Computed values

(10-14) CoCl2, reaction Co* + 2 Cl* + 2 HNMe2(g) → Co vacancy + Co(NMe2)2(g) + 2 HCl(g) at a top Co atom (originally bonded to 5 Cl), 1.49 nm² surface cell / rev-vdW-DF2//r2SCAN+rVV10 (remark: r2SCAN+rVV10 missed its lab check on which materials etch; its electronic state is in doubt) / overall reaction energy per removed atom 3.78 eV
the aqueous cleavage of the Hf-N bond of Hf(OH)3-NHHf(OH)3 (a cluster model of the oxidised surface of a nitride of Hf) by H3PO4, 3 further explicit waters, etchant at 1 mol/L, a path on which the metal first binds the new group / ωB97M-V/SMD//B3LYP-D4 (remark: this method missed its lab check; no saddle was found, so a constrained structure stands in for it; includes the metal's uptake of water; the metal may hold too few waters; forms with a further bridge, which can be much lower, were left out) / electronic energy change from the separated reactants to transition state 3 (Hf-N bond dissociation) -252.6 kJ mol⁻¹